First-principles data

Within G0W0@ωB97X-D3(BJ)//ωB97X-D3(BJ), gaseous Al(NMe2)2 (name: bis(dimethylamido)aluminium) (remark: not checked against measurements) is found to have an IE of occupied level 13, numbered from the top with degenerate levels merged of 16.3 eV, an IE of occupied level 14, numbered from the top with degenerate levels merged of 20.0 eV, an IE of occupied level 15, numbered from the top with degenerate levels merged of 22.7 eV and an IE of occupied level 16, numbered from the top with degenerate levels merged of 27.2 eV.

The reaction O-H* + WF6 → O-WF5* + HF (first ligand exchange) on β-Si<sub>3</sub>N<sub>4</sub>(0001) terminated with 6.0 OH and 6.0 NH groups per nm² (in-plane supercell area of 1.50 nm²) was studied in r2SCAN+rVV10 (remark: one edge is a state of the slab's back), where its E<sub>LUMO</sub> of the reacted slab vs. vacuum (any gas-phase product removed) equals -5.26 eV.

A Ga atom (bonded to 5 O; 3.61 Å from the defect) at an O vacancy holding one H (charge -1; as H on metal; the missing O was bonded to 3 Ga; nearest metals Ga at 1.7 Å, Ga at 1.9 Å, Ga at 2.1 Å, Ga at 3.1 Å and Ga at 3.3 Å) in Ga<sub>2</sub>O<sub>3</sub> (amorphous) was studied in r²SCAN (remark: such values missed their lab check; a learned potential made the glass; metals trap two of the electrons; includes a lasting rearrangement of the glass), where its quadrupole interaction constant C_Q of the ⁷¹Ga nucleus equals -14.3 MHz and its electric field gradient asymmetry parameter equals 0.10.

Within ωB97M-V/SMD//B3LYP-D4, the transition state in the aqueous oxidation of the Si-H bond of SiH(SiH3)2-H (a cluster model of silicon) by H2O2 (no further explicit waters, etchant at 1 mol/L, one-step oxidation; at this point: Si-O forms, H-O forms, Si-H breaks and O-O breaks) is found to have a Wiberg bond index of the Si–H bond to the leaving group of 0.80, an IAO charge on the central Si atom of 0.36 e, a leaving H atom charge (IAO) of -0.12 e and a Si-O Wiberg bond order (forming bond) of 0.28.

Within r2SCAN+rVV10, a shorted metal-ferroelectric-metal structure of Pca2_1 Hf<sub>0.5</sub>Zr<sub>0.5</sub>O<sub>2</sub>(001) with Ta-terminated TaN(111) as top and bottom electrodes (8 cation planes thick, ordered alloy, rock-salt TaN strained to fit the film, abrupt single-domain model, polarization counted from cubic fluorite, polarized from bottom to top, with one O moved from the film's outermost layer into the electrode at the top interface, one per 79 Å², neutral cell) (remark: not checked against measurements; an electrode reconstructed; the defect may be spread over several sites) is found to have a net electrons gained by the top electrode's host atoms from the defect (QTAIM) of -0.28.

Within optB86b-vdW on r2SCAN geometries, interstitial Cd in ZrC [Fm-3m] (remark: not checked against measurements; it pushes an atom of C off its site) is found to have a dissolution energy of Cd, referenced to bulk Cd of 7.82 eV.

Within r2SCAN+rVV10, a C atom (in C2H6N; bonded to 3 H and N; one of 2 alike) of the adsorbed product of the step ZrCp(NMe2)3 → Zr(C5H5)(NMe2)2* + NMe2* on bare wurtzite ZnO(10-10) (coverage 0.75 per nm²) (remark: the product may have lower forms) is found to have a d<sub>min</sub>(C–H) of 1.09 Å, a length of the longest carbon–hydrogen bond of 1.10 Å, a bonded C–N distance of 1.46 Å and a height h above the top non-H atom of the adsorbate-free slab of 2.4 Å.

Within r²SCAN, a Ga atom (bonded to 6 O; 3.77 Å from the defect) at interstitial H (charge -1; as H on metal; nearest metals In at 1.8 Å, Zn at 2.5 Å, Ga at 2.9 Å, In at 3.1 Å and Ga at 3.1 Å) in a-InGaZnO<sub>4</sub> obtained at a quenching rate of 3 K ps⁻¹ (remark: such values missed their lab check; a learned potential made the glass; usually not the lowest form at this charge; includes a lasting rearrangement of the glass) is found to have a quadrupole interaction constant C_Q of the ⁷¹Ga nucleus of 10.6 MHz and an electric field gradient asymmetry parameter of 0.57.